DFT results

[SCAN] KAsS2 (P-3m1, trigonal): average volume per atom = 22.9 Å³ per atom